Computed values

[PBE0-D3(BJ)/SMD//B3LYP-D4] aqueous acid attack by H3O⁺ on cluster-modeled SiO2 (Si(OSiH3)F2-OSiH3) with hydrolytic Si-O bond rupture, 1 explicit waters beyond the reactants, c(etchant) = 1 mol/L, associative (remark: this method missed its lab check; in ωB97M-V/SMD it lies below a neighboring minimum, so is no barrier from that side; with so few waters the separated reactants lie too high, so the etchant seems too reactive): Gibbs energy of the first transition state relative to the separated reactants (Si-O forms, 25 °C) = 91.8 kJ/mol
[LC-ωPBE-D3(BJ)/SMD//B3LYP-D4] Si–Si cleavage step in silicon wet etching by aqueous HF2⁻ with NH4⁺ (cluster model SiF3-SiH3), explicit solvation by 3 extra waters, 1 molar etchant in preassociated form, associative channel (remark: this method missed its lab check): Gibbs energy of the first transition state relative to the separated reactants (Si-F forms and H transfer, 25 °C) = 22.7 kJ/mol, Gibbs energy of the first intermediate relative to the separated reactants (adduct, 25 °C) = -6.0 kJ/mol, Gibbs energy of the second transition state relative to the separated reactants (Si-F forms and H transfer, 25 °C) = 16.7 kJ/mol, Gibbs energy of the second intermediate relative to the separated reactants (adduct, 25 °C) = 7.2 kJ/mol, Gibbs energy of the third transition state relative to the separated reactants (Si-Si breaks and H transfer, 25 °C) = 69.2 kJ/mol, Gibbs energy of the product complex relative to the separated reactants (25 °C) = -140.9 kJ/mol
[PBE0-D3(BJ)/SMD//B3LYP-D4] attack of two HF molecules in water that cleaves the Zr–O bond of Zr(OH)3-OZr(OH)3 (a molecular model of ZrO2), explicit solvation by 3 extra waters, 1 molar etchant in preassociated form, bond from metal to entering group formed first (remark: this method missed its lab check; includes the metal's uptake of water; the metal may hold too few waters; forms with a further bridge, which can be much lower, were left out): Gibbs energy of the first transition state relative to the separated reactants (Zr-F forms, 25 °C) = -46.6 kJ/mol, Gibbs energy of the second intermediate relative to the separated reactants (with the bond whole and a new group other than water on the metal, 25 °C) = -105.7 kJ/mol, Gibbs energy of the third transition state relative to the separated reactants (Zr-F forms, 25 °C) = -66.5 kJ/mol, Gibbs energy of the third intermediate relative to the separated reactants (with the bond whole and a new group other than water on the metal, 25 °C) = -148.6 kJ/mol
[PBE0-D3(BJ)/SMD//B3LYP-D4] Si-N bond-breaking reaction in wet etching of silicon nitride (modeled as a Si(NH2)F2-N(SiH3)2 cluster) by aqueous HF2⁻ with NH4⁺, explicit solvation by 3 extra waters, 1 molar etchant in preassociated form, associative channel (remark: this method missed its lab check; in ωB97M-V/SMD it lies below a neighboring minimum, so is no barrier from that side): Gibbs energy of the first transition state relative to the separated reactants (Si-F forms and H transfer, 25 °C) = 38.1 kJ/mol, Gibbs energy of the fourth transition state relative to the separated reactants (H transfer, 25 °C) = -41.7 kJ/mol
[ωB97M-V/SMD//B3LYP-D4] splitting of the silicon–hydrogen bond of Si(OSiH3)2(SiH3)–H (a cluster mimicking the native oxide film on silicon) by HF2⁻ in water, 3 extra explicit H2O, [etchant] = 1 M, associative pathway (remark: this method missed its lab check): Gibbs energy of the first transition state relative to the separated reactants (Si-F forms and H transfer, 25 °C) = 46.5 kJ/mol, Gibbs energy of the intermediate relative to the separated reactants (adduct, 25 °C) = 31.1 kJ/mol, Gibbs energy of the second transition state relative to the separated reactants (Si-H breaks and H transfer, 25 °C) = 58.4 kJ/mol
[ωB97M-V/SMD//B3LYP-D4] cleavage of the Si–Ge bond by aqueous HF2⁻ in the SiF3-Ge(SiH3)3 cluster model of SiGe, 3 extra explicit H2O, [etchant] = 1 M, associative pathway (remark: this method missed its lab check; the vibrations don't confirm a saddle): Gibbs energy of the first transition state relative to the separated reactants (Si-F forms, 25 °C) = 19.6 kJ/mol
[LC-ωPBE-D3(BJ)/SMD//B3LYP-D4] cleavage of the Ge–O bond by aqueous HF2⁻ in the Ge(OH)-OGeOH cluster model of GeO, 3 extra explicit H2O, [etchant] = 1 M, associative pathway (remark: this method missed its lab check; no saddle was found, so a constrained structure stands in for it; in ωB97M-V/SMD it lies below a neighboring minimum, so is no barrier from that side): Gibbs energy of the first transition state relative to the separated reactants (Ge-F forms and H transfer, 25 °C) = 28.0 kJ/mol
[ωB97M-V/SMD//B3LYP-D4] wet-etch step in which OH⁻(aq) breaks the Si-Si bond of SiF3-Si(SiH3)2GeH3 (cluster model of SiGe), 3 extra explicit H2O, [etchant] = 1 M, associative pathway (remark: this method missed its lab check; no saddle was found, so a constrained structure stands in for it): Gibbs energy of the first transition state relative to the separated reactants (Si-O forms and H transfer, 25 °C) = 37.0 kJ/mol
[DLPNO-CCSD(T)/CBS//B3LYP-D4 plus ωB97M-V/SMD solvation] the aqueous cleavage of the Ga-P bond of Ga(OH)2(H2O)-PH2 (a cluster model of GaP) by HBr, 3 further explicit waters, etchant at 1 mol/L, its parts already together, a path on which the metal first binds the new group (remark: this method missed its lab check; the vibrations don't confirm a saddle; includes the metal's uptake of water; the metal may hold too few waters): Gibbs energy of the first transition state relative to the separated reactants (Ga-Br forms, 25 °C) = -13.0 kJ/mol
[LC-ωPBE-D3(BJ)/SMD//B3LYP-D4] the aqueous oxidation of the Ge-H bond of Ge(GeH3)(OH)2-H (a cluster model of germanium) by H2O2, 3 further explicit waters, etchant at 1 mol/L, multistep oxidation (remark: this method missed its lab check; in ωB97M-V/SMD it lies below a neighboring minimum, so is no barrier from that side): Gibbs energy of the first transition state relative to the separated reactants (Ge-O forms and 2 H transfers, 25 °C) = 88.8 kJ/mol
[LC-ωPBE-D3(BJ)/SMD//B3LYP-D4] the aqueous cleavage of the Sn-O bond of Sn(CH3)2(OH)-OSn(OH)2CH3 (a cluster model of a tin-oxo resist) by HCl, 3 further explicit waters, etchant at 1 mol/L, its parts already together, a path on which the metal first binds the new group (remark: this method missed its lab check; the vibrations don't confirm a saddle; includes the metal's uptake of water; the metal may hold too few waters; forms with a further bridge, which can be much lower, were left out): Gibbs energy of the first transition state relative to the separated reactants (Sn-Cl forms, 25 °C) = -23.7 kJ/mol
[r²SCAN-D4/SMD//B3LYP-D4] aqueous Zr–O cleavage reaction between NH2OH (reacting at its O site) and Zr(OH)3-OZr(OH)3 (a molecular model of ZrO2), with 3 extra explicit water molecules and 1 M etchant, route where the new group first attaches to the metal (remark: this method missed its lab check; in ωB97M-V/SMD it lies below a neighboring minimum, so is no barrier from that side; includes the metal's uptake of water; the metal may hold too few waters; forms with a further bridge, which can be much lower, were left out): Gibbs energy of the first transition state relative to the separated reactants (Zr-O forms and H transfer, 25 °C) = -54.3 kJ/mol
[ωB97M-V/C-PCM//B3LYP-D4] the aqueous oxidation of the In-As bond of In(OH)2(H2O)-AsH2 (a cluster model of InAs) by H2O2, no further explicit waters, etchant at 1 mol/L, multistep oxidation (remark: this method missed its lab check; probably too high, as this functional overestimates saddles with a long O-O bond; includes the metal's uptake of water; the metal may hold too few waters): Gibbs energy of the first transition state relative to the separated reactants (As-O forms, O-O breaks and H transfer, 25 °C) = 134.2 kJ/mol
[ωB97M-V/C-PCM//B3LYP-D4] cleavage of the Si–O bond by aqueous OH⁻ in the SiF3-OSi(OH)3 cluster model of SiO2, 4 extra explicit H2O, [etchant] = 1 M, associative pathway (remark: this method missed its lab check; the vibrations don't confirm a saddle): Gibbs energy of the first transition state relative to the separated reactants (Si-O forms, 25 °C) = -25.2 kJ/mol
[ωB97M-V/C-PCM//B3LYP-D4] Ge–N bond scission by HCl(aq) in the GeF3-NHGe(OH)3 cluster model of an oxidized Ge nitride surface, explicit solvation by 3 extra waters, 1 molar etchant in preassociated form, associative channel (remark: this method missed its lab check; in ωB97M-V/SMD it lies below a neighboring minimum, so is no barrier from that side): Gibbs energy of the first transition state relative to the separated reactants (Ge-Cl forms, 25 °C) = 23.4 kJ/mol, Gibbs energy of the fourth transition state relative to the separated reactants (H transfer, 25 °C) = -42.7 kJ/mol
[ωB97M-V/C-PCM//B3LYP-D4] hydrolysis of the Si–O bond in Si(OH)3-OSn(OH)3 (tin silicate cluster model) by water in aqueous solution, model with 3 extra explicit waters, reacting associatively in pure water (remark: this method missed its lab check; in ωB97M-V/SMD it lies below a neighboring minimum, so is no barrier from that side; includes the metal's uptake of water; the metal may hold too few waters; forms with a further bridge, which can be much lower, were left out): Gibbs energy of the first transition state relative to the separated reactants (Si-O forms, 25 °C) = 12.8 kJ/mol
[LC-ωPBE-D3(BJ)/SMD//B3LYP-D4] cleavage of the Mo–O bond by H3PO4 in water for the MoO2(OH)-OMoO2OH cluster model of MoO3, with 3 extra explicit water molecules and 1 M etchant, route where the new group first attaches to the metal (remark: this method missed its lab check; includes the metal's uptake of water; the metal may hold too few waters; forms with a further bridge, which can be much lower, were left out): Gibbs energy of the first transition state relative to the separated reactants (Mo-O forms and H transfer, 25 °C) = 15.2 kJ/mol, Gibbs energy of the intermediate relative to the separated reactants (with the bond whole and a new group other than water on the metal, 25 °C) = -18.4 kJ/mol, Gibbs energy of the second transition state relative to the separated reactants (Mo-O breaks, 25 °C) = 16.3 kJ/mol, Gibbs energy of the product complex relative to the separated reactants (25 °C) = -4.1 kJ/mol
[ωB97M-V/C-PCM//B3LYP-D4] Si-O bond breaking by H2O in the water-solvated Si(GeH3)3-OH cluster model of SiGe, model with 3 extra explicit waters, reacting associatively in pure water (remark: this method missed its lab check; in ωB97M-V/SMD it lies below a neighboring minimum, so is no barrier from that side; the vibrations don't confirm a saddle): Gibbs energy of the first transition state relative to the separated reactants (Si-O forms and H transfer, 25 °C) = 87.8 kJ/mol
[ωB97M-V/SMD//B3LYP-D4] OH⁻-induced Si–H bond rupture in Si(SiH3)3-H (a molecular model of silicon) in aqueous media, no additional explicit H2O molecules, 1 mol/L etchant, associative route (remark: this method missed its lab check; no saddle was found, so a constrained structure stands in for it; with so few waters the separated reactants lie too high, so the etchant seems too reactive): Gibbs energy of the first transition state relative to the separated reactants (Si-O forms, 25 °C) = 28.3 kJ/mol
[r²SCAN-D4/SMD//B3LYP-D4] oxidative attack of HO2⁻ on the Si–Si bond of the Si(SiH3)F2–SiH3 cluster model of Si in water, 4 additional explicit water molecules, 1 M etchant, stepwise oxidation (remark: this method missed its lab check; no saddle was found, so a constrained structure stands in for it; in ωB97M-V/SMD it lies below a neighboring minimum, so is no barrier from that side): Gibbs energy of the first transition state relative to the separated reactants (Si-O forms, 25 °C) = 19.6 kJ/mol
[r²SCAN-D4/SMD//B3LYP-D4] aqueous SiF3-Ge(GeH3)3 + F⁻ reaction (Si–Ge cleavage, SiGe cluster model), 3 extra explicit H2O, [etchant] = 1 M, associative pathway (remark: this method missed its lab check; no saddle was found, so a constrained structure stands in for it): Gibbs energy of the first transition state relative to the separated reactants (Si-F forms, 25 °C) = 30.5 kJ/mol
[PBE0-D3(BJ)/SMD//B3LYP-D4] the aqueous cleavage of the Ge-N bond of GeF3-NH2 (a cluster model of the oxidised surface of a nitride of Ge) by F⁻, 3 further explicit waters, etchant at 1 mol/L, associative path (remark: this method missed its lab check; no saddle was found, so a constrained structure stands in for it): Gibbs energy of the first transition state relative to the separated reactants (Ge-O forms, 25 °C) = 28.6 kJ/mol
[ωB97M-V/SMD//B3LYP-D4] aqueous cleavage of the Si-Si bond of SiH2-SiH2 in the ring SiH2(SiH2)5 (a cluster model of amorphous silicon) by HF, 3 extra explicit H2O, [etchant] = 1 M, associative pathway (remark: this method missed its lab check; in ωB97M-V/SMD it lies below a neighboring minimum, so is no barrier from that side): Gibbs energy of the first transition state relative to the separated reactants (Si-F forms and 2 H transfers, 25 °C) = 80.8 kJ/mol
[r²SCAN-D4/SMD//B3LYP-D4] oxidative attack of H2O2 on the Ge–Si bond of the Ge(SiH3)2(OH)–SiH3 cluster model of SiGe in water, 3 additional explicit water molecules, 1 M etchant, stepwise oxidation (remark: this method missed its lab check; in ωB97M-V/SMD it lies below a neighboring minimum, so is no barrier from that side): Gibbs energy of the first transition state relative to the separated reactants (Si-O forms and 2 H transfers, 25 °C) = 59.1 kJ/mol, Gibbs energy of the second transition state relative to the separated reactants (H transfer, 25 °C) = 59.6 kJ/mol
[r²SCAN-D4/SMD//B3LYP-D4] oxidation by aqueous H2O2 of the Si–Si bond in silicon modeled as a SiH2(SiH3)–SiH3 cluster, 4 additional explicit water molecules, 1 M etchant, stepwise oxidation (remark: this method missed its lab check; in ωB97M-V/SMD it lies below a neighboring minimum, so is no barrier from that side): Gibbs energy of the first transition state relative to the separated reactants (Si-O forms and 2 H transfers, 25 °C) = 76.9 kJ/mol
[ωB97M-V/C-PCM//B3LYP-D4] Si-H bond scission in Si(SiH3)(OH)2-H by OH⁻ and N(CH3)4⁺ in aqueous solution (model of silicon), explicit solvation by 3 extra waters, 1 molar etchant in preassociated form, associative channel (remark: this method missed its lab check; no saddle was found, so a constrained structure stands in for it): Gibbs energy of the first transition state relative to the separated reactants (Si-O forms, 25 °C) = 13.9 kJ/mol
[PBE0-D3(BJ)/SMD//B3LYP-D4] the aqueous cleavage of the Ge-O bond of Ge(GeH3)3-OGeH3 (a cluster model of germanium's native oxide) by HF with H3O⁺, 3 further explicit waters, etchant at 1 mol/L, its parts already together, associative path (remark: this method missed its lab check): Gibbs energy of the first transition state relative to the separated reactants (Ge-F forms and H transfer, 25 °C) = 20.7 kJ/mol, Gibbs energy of the intermediate relative to the separated reactants (adduct, 25 °C) = 10.6 kJ/mol, Gibbs energy of the product complex relative to the separated reactants (25 °C) = -2.0 kJ/mol
[ωB97M-V/SMD//B3LYP-D4] oxidation of the Si–H bond in the silicon cluster model Si(SiH3)F2–H by aqueous H2SO5, 3 more explicit waters, c(etchant) = 1 mol/L, etchant preassembled, oxidation in multiple steps (remark: this method missed its lab check; in ωB97M-V/SMD it lies below a neighboring minimum, so is no barrier from that side): Gibbs energy of the first transition state relative to the separated reactants (Si-O forms and H transfer, 25 °C) = 54.1 kJ/mol
[ωB97M-V/C-PCM//B3LYP-D4] the aqueous cleavage of the Al-N bond of Al(OH)2(H2O)-NHAl(OH)2(H2O) (a cluster model of AlN) by HF2⁻, 3 further explicit waters, etchant at 1 mol/L, a path on which the metal first binds the new group (remark: this method missed its lab check; includes the metal's uptake of water; the metal may hold too few waters; forms with a further bridge, which can be much lower, were left out): Gibbs energy of the first transition state relative to the separated reactants (Al-F forms, 25 °C) = 8.2 kJ/mol, Gibbs energy of the first intermediate relative to the separated reactants (with the bond whole and a new group other than water on the metal, 25 °C) = -45.8 kJ/mol, Gibbs energy of the second transition state relative to the separated reactants (Al-F forms, 25 °C) = -25.5 kJ/mol
[ωB97M-V/SMD//B3LYP-D4] the aqueous cleavage of the Ge-Si bond of Ge(SiH3)(OH)2-SiH3 (a cluster model of SiGe) by HF2⁻, 6 further explicit waters, etchant at 1 mol/L, associative path (remark: this method missed its lab check; no saddle was found, so a constrained structure stands in for it): Gibbs energy of the first transition state relative to the separated reactants (Ge-F forms, 25 °C) = 63.3 kJ/mol
[ωB97M-V/C-PCM//B3LYP-D4] aqueous cleavage of the Ge-Ge bond of Ge(OGeH3)(GeH3)2-GeH3 (a cluster model of germanium under its native oxide) by F⁻, 1 M etchant, +3 explicit H2O, direct reaction, no adduct formed (remark: this method missed its lab check; no saddle was found, so a constrained structure stands in for it): Gibbs energy of the first transition state relative to the separated reactants (Ge-F forms and Ge-Ge breaks, 25 °C) = 119.3 kJ/mol
[PBE0-D3(BJ)/SMD//B3LYP-D4] aqueous cleavage of the Si-N bond of Si(SiH3)(NH2)2-NHSiH3 (a cluster model of silicon-rich nitride) by HF with H3O⁺, explicit solvation by 3 extra waters, 1 molar etchant in preassociated form, associative channel (remark: this method missed its lab check): Gibbs energy of the first transition state relative to the separated reactants (Si-O forms, 25 °C) = -14.4 kJ/mol, Gibbs energy of the first intermediate relative to the separated reactants (adduct, 25 °C) = -36.4 kJ/mol, Gibbs energy of the second intermediate relative to the separated reactants (adduct, 25 °C) = -78.9 kJ/mol, Gibbs energy of the third transition state relative to the separated reactants (Si-F forms and 2 H transfers, 25 °C) = -37.3 kJ/mol